Calculated properties

## YCuSe2 (P3m1)
DFT-r2SCAN results
ratio of bulk modulus to shear modulus: 2.19
longitudinal elastic wave velocity (vl): 4.42 km s⁻¹
vt: 2.36 km s⁻¹
mean acoustic wave velocity: 2.63 km s⁻¹
Debye temperature: 275 K
minimum lattice thermal conductivity: 0.63 W/m-K

## C6H10 (P-1)
r2SCAN+rVV10 results
ratio of bulk modulus to shear modulus: 1.44
longitudinal elastic wave velocity (vl): 4.24 km s⁻¹
vt: 2.55 km s⁻¹
mean acoustic wave velocity: 2.82 km s⁻¹
Debye temperature: 428 K
minimum lattice thermal conductivity: 1.4 W/m-K

## La3Pt4Zn7 (C2/m)
DFT-r2SCAN results
remark: metallic, and in good metals electrons carry most of the heat
ratio of bulk modulus to shear modulus: 4.05
longitudinal elastic wave velocity (vl): 3.56 km s⁻¹
vt: 1.53 km s⁻¹
mean acoustic wave velocity: 1.73 km s⁻¹
Debye temperature: 193 K
minimum lattice thermal conductivity: 0.52 W/m-K

## Y2CoPt3Ge4 (P-4m2)
DFT-r2SCAN results
remark: metallic, and in good metals electrons carry most of the heat
ratio of bulk modulus to shear modulus: 3.62
longitudinal elastic wave velocity (vl): 4.29 km s⁻¹
vt: 1.93 km s⁻¹
mean acoustic wave velocity: 2.17 km s⁻¹
Debye temperature: 247 K
minimum lattice thermal conductivity: 0.66 W/m-K

## MgGa6Al3 (P21/m)
DFT-r2SCAN results
remark: metallic, and in good metals electrons carry most of the heat
ratio of bulk modulus to shear modulus: 4.76
longitudinal elastic wave velocity (vl): 3.99 km s⁻¹
vt: 1.62 km s⁻¹
mean acoustic wave velocity: 1.83 km s⁻¹
Debye temperature: 211 K
minimum lattice thermal conductivity: 0.60 W/m-K

## Hf4PtZn3 (Pmm2)
DFT-r2SCAN results
remark: metallic, and in good metals electrons carry most of the heat
ratio of bulk modulus to shear modulus: 2.24
longitudinal elastic wave velocity (vl): 4.15 km s⁻¹
vt: 2.20 km s⁻¹
mean acoustic wave velocity: 2.46 km s⁻¹
Debye temperature: 278 K
minimum lattice thermal conductivity: 0.69 W/m-K

## ZrSnSb (P4/nmm)
DFT-r2SCAN results
remark: metallic, and in good metals electrons carry most of the heat
ratio of bulk modulus to shear modulus: 1.63
longitudinal elastic wave velocity (vl): 4.71 km s⁻¹
vt: 2.73 km s⁻¹
mean acoustic wave velocity: 3.03 km s⁻¹
Debye temperature: 313 K
minimum lattice thermal conductivity: 0.68 W/m-K

## Na2HPO4·H2O (P-1)
DFT-r2SCAN results
ratio of bulk modulus to shear modulus: 1.98
longitudinal elastic wave velocity (vl): 5.53 km s⁻¹
vt: 3.04 km s⁻¹
mean acoustic wave velocity: 3.39 km s⁻¹
Debye temperature: 469 K
minimum lattice thermal conductivity: 1.4 W/m-K